{"compound": "the 180° domain wall on (100) in polar orthorhombic (Pca21) Hf0.5Zr0.5O2", "system": "with the tetragonal pattern reversed and the polar layers in register, cations ordered in planes that alternate along c", "method": "r²SCAN+rVV10", "remark": "not checked against measurements", "wall energy [mJ/m²]": 264.8, "E_m of the whole wall for one step, with O retained in its cation tetrahedron [mJ/m²]": 943.8, "field needed for barrier-free propagation of the wall as a whole at T = 0 K (oxygen stays in the same cation tetrahedron) [MV/cm]": 89, "cross-wall polarization change (O staying in its cation tetrahedron) [μC/cm2]": 107.8, "normal expansion at the domain wall, δ_⊥ [pm]": -5}
{"compound": "bare Mo(110)", "system": "Mo(CO)6 adsorbed on a full inhibitor layer of 1-hexyne (bound by BuCCH → C6H9* + ½ H2; 5.9 per nm²), less one molecule per cell,, 1.54 nm² cell, gas at 10 Pa", "method": "transition-state theory on r²SCAN+rVV10", "remark": "not checked against measurements; with estimated vibrations", "lg θ_eq for molecular adsorption at 250 °C, with no reactions considered": -9.0}
{"compound": "nitrogen incorporated in place of oxygen in a low-density amorphous InGaZnO4 network (mass density 5.53 g/cm³)", "system": "oxygen site, original nearest neighbors: Zn 1.96 Å, In 2.05 Å, In 2.07 Å", "method": "HISS", "remark": "a learned potential made the glass; not checked against measurements, and a related check on crystals missed; a single hole may be bound too weakly; one site in one model; includes a lasting rearrangement of the glass", "correlation energy U including structural relaxation [eV]": 1.27}
{"compound": "a-Al2O3 with an OH site density of 7.2 sites/nm²", "system": "reaction [C5H7O2]* + MoOCl4 → Cl* + [C5H7O2]MoOCl3* at a full inhibitor layer of acetylacetone (enol) (bound by Hacac + OH* → C5H7O2* + H2O; 3.6 per nm²), A = 1.11 nm² per cell", "method": "r²SCAN+rVV10", "remark": "an unconfirmed saddle; one patch of a glass that a learned potential made; the slab has a lower form", "reacting Mo–O bond distance at the saddle point [angstrom]": 2.59, "reacting Cl–Al bond distance at the saddle point [angstrom]": 2.78, "reacting Mo–Cl bond distance at the saddle point [angstrom]": 2.40, "reacting O–Al bond distance at the saddle point [angstrom]": 2.17}
{"compound": "gas-phase formation of N2⁺ from W(N2)⁺ by elimination of atomic W", "method": "ωB97M-V//ωB97X-D3(BJ)", "remark": "not checked against measurements; unsure, as CCSD(T) disagrees; includes a large, rough spin-orbit shift; a ground state's spin is unsure", "energy of dissociation at 0 K [eV]": 9.60}
{"compound": "heavily Ga-doped Si3Ge (P-4m2) with 3.12% substitution on the Ge sublattice (3.8×10²⁰ cm⁻³)", "system": "neutral dopants arranged periodically in an ordered alloy, fixed undoped r2SCAN cell, without spin-orbit interaction", "method": "LAK on r²SCAN geometries", "remark": "not checked against measurements", "E_V − E_F (undoped host with the same number of holes in jellium) [eV]": 0.182}
{"compound": "one Sb atom on a free-standing trigonal-prismatic (1H) WSe2 monolayer lacking one Se atom in the upper face and the Se atom directly beneath it", "method": "RPBE on r²SCAN+rVV10 geometries", "remark": "the same calculation in r2SCAN+rVV10 missed its lab check", "binding energy at the global-minimum site with respect to the free atom, positive if bound [eV]": 1.89, "saddle-point energy for permeation relative to the free atom [eV]": 0.95, "most favourable site energy, adatom on the perfect sheet taken as zero [eV]": -1.97, "energy at the through-sheet saddle point with respect to an adatom on the defect-free sheet [eV]": 0.87}
{"compound": "polar orthorhombic (Pca21) HfO2 with Be on 3.12% of the cation sites and compensating vacancies on 1.56% of the O sites", "system": "(001) film at 0% biaxial strain, one quasi-random Hf31BeO63 cell", "method": "r2SCAN meta-GGA", "remark": "not checked against measurements", "mean static relative permittivity at constant strain": 21.7, "κ along the surface normal of the film (static, fixed strain)": 22.7, "average high-frequency dielectric constant ε_∞": 4.63, "static relative permittivity ε_r along the long axis a at constant strain": 18.9, "ε_22^S (static)": 23.5, "ε_cc(0) at fixed strain, c being the polar axis": 22.7}
{"compound": "NH2-terminated α-cristobalite SiO2(101) (4.9 NH2/nm²)", "system": "reaction NH2* + aniline → NHPh* + NH3, A = 1.63 nm² per cell", "method": "ωB97M-V//r²SCAN+rVV10", "remark": "not checked against measurements; the slab has a lower form; the surface is metastable, as it has a lower form", "ΔE_r for forming the adsorbed products from the non-interacting reactants [eV]": -0.69, "reaction energy including product desorption, relative to the separated reactants [eV]": -0.27, "desorption energy E_des of the gas-phase product [eV]": 0.42}
{"compound": "polar orthorhombic Hf0.5Zr0.5O2 with Si substituting for 6.25% of the cations", "system": "-1% biaxially strained (111) film, disorder represented by a single Hf15Zr15Si2O64 SQS, concerted polarization flip, polar and spacer layers exchanging roles", "method": "DFT-LDA", "remark": "not checked against measurements", "energy difference between the reversed and initial states at fixed dopant positions [meV per formula unit]": -0.4, "spontaneous polarization P_s (half the switched charge along c) [μC/cm2]": 45.9}
{"compound": "Se-doped InAs (F-43m, 6.25% of As sites substituted, 1.1×10²¹ cm⁻³)", "system": "ordered neutral dopants, r2SCAN+rVV10 lattice parameters of the pristine host, spin-orbit coupling neglected", "method": "TASK on r²SCAN geometries", "remark": "not checked against measurements", "carrier group velocity at the Fermi surface divided by that of the pristine host band, corrected for the array's zone folding": 1, "band-unfolding weight on the Fermi surface [%]": 95, "Se character of the band at the Fermi surface [%]": 4.2, "percentage contribution of the replaced atom to the undoped band at the Fermi level [%]": 3.1}
{"compound": "one Al atom on a suspended graphene membrane with a four-atom pore made by removing one C and the three atoms bonded to it", "system": "at the transition state for crossing the sheet", "method": "r²SCAN+rVV10", "atom-to-midplane distance of the sheet [angstrom]": 1.82, "q_Bader(Al) [e]": 1.06, "atomic moment of aluminum by Hirshfeld analysis [μB]": 0.18, "total spin magnetic moment [μB]": 1, "shortest Al-C distance [angstrom]": 2.08, "deformation energy, E_def, of the 2D sheet [eV]": 0.92}
{"compound": "Br2La2P", "space_group": "P-3m1", "system": "structure optimized with r2SCAN", "method": "r²SCAN + spin-orbit coupling", "remark": "without dispersion, so weakly bound layers or chains may lie too far apart", "v_F (Fermi-surface average) [×10⁵ m/s]": 5.45}
{"compound": "amorphous Si3N4 with 4.3 NH2 and 4.3 NH per nm²", "system": "reaction C4H11O3Si* + H* → C4H10 + H2O3Si* at a full inhibitor layer of butyltrihydroxysilane (bound by Si(nBu)(OH)3 + NH2* → SiC4H11O3* + NH3; 3.4 per nm²), 1.16 nm² cell", "method": "ωB97M-V//r²SCAN+rVV10", "remark": "r2SCAN+rVV10 missed its lab check on layers' densities and losses; its edge-sharing tetrahedra may be unusually reactive; one patch of a glass that a learned potential made; the slab has a lower form", "activation energy E_a [eV]": 3.21, "ΔE_r (products adsorbed on the surface) [eV]": -0.28, "reaction energy after desorption of the gaseous product [eV]": 0.04, "desorption energy E_des of the gas-phase product [eV]": 0.32}
{"compound": "Ge-Si bond oxidation in an aqueous medium with H2O2 as the oxidizing agent (SiGe represented by a Ge(SiH3)(OH)2-SiH3 cluster)", "system": "2 more waters included explicitly, 1 mol dm⁻³ etchant, oxidation proceeds stepwise", "method": "ωB97M-V/SMD//B3LYP-D4", "remark": "this method missed its lab check; ωB97M-V's barriers for Ge and SiGe are far above those from measured etch rates", "ΔG‡ at 25 °C (maximum rise in G from the reactants or any prior minimum) [kJ/mol]": 86.2, "log10 k (Eyring, per bond, k in s⁻¹, 25 °C, 1 M etchant)": -2.3, "log10 k_Eyring (second order, per bond, k in L mol⁻¹ s⁻¹, dilute limit, 25 °C)": -2.3}
{"compound": "c-indium sesquioxide", "system": "point defect Se(O)", "method": "r2SCAN meta-GGA", "Bader charge of the Se atom in charge state +6 [e]": 2.04, "Bader charge of the Se atom in charge state +4 [e]": 0.95, "Bader charge of the Se atom in charge state +2 [e]": -0.08, "Bader charge of the Se atom in charge state 0 [e]": -0.83}